DFT-r2SCAN gives a (001) slab of orthorhombic Lu₂SrS₄ (space group Pnma, No. 62) a γ_surf of 0.74 J m⁻².
DFT-HSE06 predicts that trigonal MgBi₄Te₇ (space group P3̄m1, No. 164) has a computed E_g^dir of 1.21 eV, a D_calc of 7.01 g/cc and an E_hull (compound itself excluded from the hull) of 11 meV atom⁻¹.
PBEsol-1/2 gives tetragonal SnHgRb₂Se₄ (space group I4̄2m, No. 121) a PBEsol-1/2 lowest direct band gap minus fundamental band gap of 0.02 eV.
DFT-r2SCAN predicts that rhombohedral Ti₄LaSe₈ (space group R3̄m, No. 166) has a computed E_gap of 0.00 eV.